Simulation summary

## FeGe2 (I4/mcm), Na substituting for Ge, 1 in 16
GGA-PBEsol results
electronic DOS in a window of about ±0.4 eV centered on the Fermi energy: 0.545 states/eV per atom
spin polarization around the Fermi energy: -27.98 %
total spin magnetic moment of the cell: 9.153 μB
maximum local spin moment: 1.376 μB

## Ag2 Cu1 (No. 129), point defect Pb(Ag) (13-fold site), on 1 of 16 sublattice sites
r²SCAN results
energy of substitution: 0.5 eV

## As3 In4 Sb1 (No. 121), neutral point defect V(Sb), 32-atom supercell
r²SCAN results
average outward breathing displacement of the defect's nearest neighbours: -0.272 angstrom
maximum atomic displacement in the host lattice: 0.281 angstrom

## L10 NiFe (No. 123), point defect Pd(Fe), 25% Pd-doped
LDA results
electronic DOS in a window of about ±0.4 eV centered on the Fermi energy: 0.882 states/eV per atom
spin polarization around the Fermi energy: -52.19 %
total spin magnetic moment of the cell: 11.06 μB
maximum local spin moment: 2.766 μB